Simulation summary

1. Ni2CoB3 [Cmcm]: DFT-r2SCAN density ρ 7.38 g/cm³, E_hull (compound itself excluded from the hull) 10 meV/atom, cohesive energy per atom 5.66 eV atom⁻¹, DOS(EF) 0.32 per eV per atom
2. MgDyB5O10 [P21/c]: DFT-r2SCAN elongation of the Wulff shape 1.13, flatness of the Wulff construction 1.27, surface area fraction of the dominant form on the equilibrium crystal shape 25 %, mean surface energy of the equilibrium morphology 1.12 J/m2, 5 nm particle formation energy -2.834 eV atom⁻¹, ECS sphericity 0.92
3. GaCuLa4As2F2 [P63/mmc]: DFT-r2SCAN volume 23.6 Å^3/atom
4. BeRh3Mg [Pm-3m]: r2SCAN+rVV10 volume 13.9 Å^3/atom